Calculated properties

K$_{3}$LuO$_{7}$Si$_{2}$ (P6$_{3}$/mmc) / r2SCAN / ρ$_{calc}$: 3.86 g/cm^3
GaHO$_{4}$Sr$_{3}$ (I4/mcm) / r2SCAN + spin-orbit coupling / spin-splitting energy ΔE (VB): 0.00 meV / valence-band spin-splitting coefficient α: 0.00 eV Å / conduction band spin-splitting energy: 0.00 meV / conduction-band spin-splitting coefficient α: 0.00 eV Å